## AlCTa2 [P6_3/mmc], migration of the Si interstitial
DFT (r2SCAN) results
magnetic moment of Si (in the lowest state): 0 μB
relaxation volume (in the lowest state): 9.4 Å³
shortest Si-Al distance (in the lowest state): 2.33 Å
shortest Si-Ta distance (in the lowest state): 2.76 Å